ZnHfN2 in P3m1, trigonal (+1.5% uniaxial strain along [0001]) was studied in DFT-HSE06, where its calculated band gap equals 2.9 eV.

La2Co2AlSi in P4mm, tetragonal was studied in PET-OMat-S (machine-learned potential) (remark: without LO-TO splitting), where its highest zone-center phonon equals 346 cm-1.

MnP-type PtGe (+1.5% biaxial strain in the (001) plane) was studied in DFT-r2SCAN, where its lowest optical phonon at the zone centre (negative if imaginary) equals 25.31 cm⁻¹.

Within DFT-HSE06, ZnGeS2 in R3m, rhombohedral (on the lattice of ZnGeSe2) is found to have a calculated band gap of 1.9 eV.